Compound, Space group, System, Theory, Result
Cu2BrCl, P4/nmm, -, r2SCAN+rVV10, elastic shear modulus 11 GPa; elastic modulus 29 GPa
BaAg4TeSe2, Cmcm, -, r2SCAN+rVV10, B_0 54 GPa
TcK₂Br₆, P2₁/c, -, r2SCAN+rVV10, magnetic moment per atom 0.00 μB per atom
HoNa₂Si₂, I4/mmm, -, r²SCAN, volume per atom 22.1 A^3/atom
SnSr, Cmcm, -, GGA-PBE, magnetic moment per atom 0.00 μB per atom
LuFe4Si2, P42/mnm, "double counting: fixed, kelvin: 600", PBEsol+DMFT at 600 K with a fixed double counting, relative DMFT spectral weight of the magnetic ions at the poorer gap edge (taken as 0 for no gap or a gap set by a wide band) 0.0 %
CoAu2Ga6, Immm, -, r²SCAN, volume per atom 17.3 A^3/atom
Ba₄SbCl₅, Immm, -, r2SCAN+rVV10, calculated density 3.76 g/cc; energy above the convex hull of competing phases 83 meV per atom; cohesive energy per atom 4.36 eV/atom
Y(OH)3, P21, -, r²SCAN, magnetic moment per atom 0.00 μB per atom
W2CoNiSi2, Cmcm, -, r²SCAN, computed E_g 0.00 eV
Co₄BaRa₃O₁₂, Imm2, -, r2SCAN+U, E_f -1.91 eV/atom
Zn3MoN4, Pmn21, -, r2SCAN+rVV10, computed E_g 2.45 eV
Cs2PdP2, Cmcm, -, r2SCAN+rVV10, computed E_g 1.07 eV
AlAgSi₂P₄, I4̄2m, -, r2SCAN+rVV10, energy above the convex hull of competing phases 36 meV per atom
PdI₂Br, Fddd, -, r2SCAN+rVV10, calculated density 6.17 g/cc; energy above the convex hull of competing phases 1 meV per atom; cohesive energy per atom 2.46 eV/atom
LiBeCO₃F, R3, -, DD-r2SCANH, difference between the lowest direct and fundamental band gaps (E_dir − E_g) in DD-r2SCANH 0.33 eV